DFT results

hydroxylated (0001) surface of α-Al2O3 at a bridging OH coverage of 15.3 nm⁻², band of the symmetric C-H stretch of CH3 bonded to Si (3 modes per cell) at the reacting site after the step O-H* + SiMe3Cl → O-SiMe3* + HCl, 1.4 nm² surface cell by HSE06-D3(BJ) (remark: not checked against measurements; the product may have lower forms) -> IR intensity per cell from the dynamic dipole normal to the surface 8.5 km/mol
I/Al(111) with 10.9 I atoms nm⁻² adsorbed on the originally clean surface, 0.83 nm² supercell by r2SCAN+rVV10 (remark: a rebuilt layer, which a real surface needn't reach; this method missed its lab check on level shifts) -> Φ 5.45 eV, work function shift with respect to the unmodified surface 1.27 eV
clean NiSi(010) surface (indexed in Pnma with b as the shortest axis), O atom (in CO; bonded to C) of reacted Cr(CO)6 (split into C5CrO5 (on Ni and Si) and CO (on Ni)), surface coverage 0.89 nm⁻² by r2SCAN ΔSCF on r2SCAN+rVV10 geometries (remark: its lab check passed, but had no case like this; the thin slab distorts; the surface is metastable, as it has a lower form; other products may be lower) -> O 1s BE (vs. EF, one-point calibration to experiment) 532.67 eV
diamond cubic Si in Fd-3m, No. 227, arsenic–vacancy pair (VSi–AsSi), charge 0, spin 1/2, about Cs symmetry, nucleus: As with 3 Si at 2.40 to 2.41 Å, part of the defect, 3.75 Å from the atom with the most spin by PBEsol on HSE06 geometries (remark: the isotropic part lacks core polarization; in a test radical the isotropic part was over 25% off the all-electron value) -> ⁷⁵As isotropic hyperfine coupling constant a_iso 54.9 MHz, ⁷⁵As anisotropic HFCC (A∥ − A_iso)/2 1.53 MHz
interstitial O2 in a-InGaZnO with In:Ga:Zn = 1:3:2, site by a void, relaxed structure for q = 0: triplet O2, zero metal coordination on each O by HISS (remark: a learned potential made the glass; not checked against measurements, and a related check on crystals missed; one site in one model) -> effective Hubbard correlation energy U of the defect 1.24 eV
C2H2_ads on cobalt (0001) by RPBE//rev-vdW-DF2 (remark: the same calculation in rev-vdW-DF2 missed its lab check) -> ΔE_ads (negative for stable adsorption) -2.08 eV, formation energy w.r.t. CH4(g) + H2(g) 2.46 eV
gas-phase ion-pair formation e⁻ + CoCl2(tmeda) → CoCl(tmeda)⁺ + Cl⁻ + e⁻, tmeda: tetramethylethylenediamine by r2SCAN-D4//ωB97X-D3(BJ) (remark: not checked against measurements) -> thermochemical reaction threshold ΔE(0 K) 6.16 eV
the gas-phase dissociation ZnEt2(OH2) → ZnEt2 + H2O by ωB97M-V//ωB97X-D3(BJ) (remark: not checked against measurements) -> bond cleavage energy at 0 K 0.23 eV